Relaxed structures from a DFT study of the reaction Ru(C6H6)(tmm)* → Ru(C6H6)* + tmm* on Ru(0001) precovered with 10.1 H per nm²

They can include metastable forms and reference structures, such as a clean host or a free molecule. Learned potentials proposed many of the starting structures, and made any amorphous part.

A slab (H16Ru100), relaxed in rev-vdW-DF2 with the first 50 atoms held:
116
Lattice="13.5531 0 0 -6.7765 11.7373 0 0 0 27.5" pbc="T T F"
Ru 0 1.565 6
Ru 2.711 1.565 6
Ru 5.421 1.565 6
Ru 8.132 1.565 6
Ru 10.842 1.565 6
Ru -1.355 3.912 6
Ru 1.355 3.912 6
Ru 4.066 3.912 6
Ru 6.777 3.912 6
Ru 9.487 3.912 6
Ru -2.711 6.26 6
Ru 0 6.26 6
Ru 2.711 6.26 6
Ru 5.421 6.26 6
Ru 8.132 6.26 6
Ru -4.066 8.607 6
Ru -1.355 8.607 6
Ru 1.355 8.607 6
Ru 4.066 8.607 6
Ru 6.776 8.607 6
Ru -5.421 10.955 6
Ru -2.711 10.955 6
Ru 0 10.955 6
Ru 2.711 10.955 6
Ru 5.421 10.955 6
Ru 1.355 0.782 8.138
Ru 4.066 0.782 8.138
Ru 6.777 0.782 8.138
Ru 9.487 0.782 8.138
Ru 12.198 0.782 8.138
Ru 0 3.13 8.138
Ru 2.711 3.13 8.138
Ru 5.421 3.13 8.138
Ru 8.132 3.13 8.138
Ru 10.843 3.13 8.138
Ru -1.355 5.477 8.138
Ru 1.355 5.477 8.138
Ru 4.066 5.477 8.138
Ru 6.777 5.477 8.138
Ru 9.487 5.477 8.138
Ru -2.711 7.825 8.138
Ru 0 7.825 8.138
Ru 2.711 7.825 8.138
Ru 5.421 7.825 8.138
Ru 8.132 7.825 8.138
Ru -4.066 10.172 8.138
Ru -1.355 10.172 8.138
Ru 1.355 10.172 8.138
Ru 4.066 10.172 8.138
Ru 6.777 10.172 8.138
Ru 6.777 8.613 10.249
Ru 0.002 1.559 10.26
Ru 2.709 1.565 10.256
Ru 5.421 1.565 10.272
Ru 8.135 1.562 10.268
Ru 10.846 1.564 10.257
Ru -1.35 3.911 10.261
Ru 1.352 3.913 10.262
Ru 4.065 3.913 10.261
Ru 6.778 3.911 10.267
Ru 9.491 3.912 10.266
Ru -2.712 6.259 10.265
Ru 0.002 6.26 10.262
Ru 2.716 6.258 10.269
Ru 5.419 6.263 10.255
Ru 8.13 6.26 10.27
Ru -4.069 8.609 10.271
Ru -1.354 8.606 10.264
Ru 1.359 8.605 10.264
Ru 4.07 8.607 10.272
Ru -5.428 10.958 10.262
Ru -2.712 10.954 10.263
Ru 0.003 10.956 10.267
Ru 2.716 10.951 10.261
Ru 5.428 10.956 10.261
Ru 1.351 0.78 12.322
Ru 12.205 0.78 12.322
Ru 0.002 3.09 12.344
Ru 6.753 5.486 12.342
Ru 5.455 7.823 12.34
Ru 8.103 7.839 12.342
Ru -4.1 10.192 12.343
Ru 4.102 10.19 12.345
Ru 6.777 10.168 12.32
Ru 4.035 0.778 12.362
Ru 6.775 0.786 12.392
Ru 9.525 0.78 12.362
Ru 2.709 3.115 12.358
Ru 8.115 3.139 12.393
Ru 10.864 3.101 12.362
Ru 5.423 3.151 12.365
Ru -1.357 5.455 12.391
Ru 1.357 5.459 12.391
Ru 4.113 5.468 12.367
Ru 9.464 5.489 12.393
Ru -2.731 7.839 12.394
Ru 0.001 7.823 12.386
Ru 2.733 7.834 12.396
Ru -1.374 10.185 12.391
Ru 1.376 10.184 12.392
H 4.013 2.34 13.424
H 9.532 2.326 13.421
H 6.773 2.364 13.437
H -2.7 4.681 13.413
H 0 4.664 13.423
H 2.712 4.677 13.408
H 8.112 4.71 13.432
H -1.36 7.039 13.413
H 1.361 7.039 13.417
H 4.109 7.05 13.419
H 9.462 7.065 13.427
H -2.739 9.407 13.424
H 0.001 9.393 13.411
H 2.737 9.404 13.424
H -1.381 11.73 13.427
H 1.381 11.729 13.423
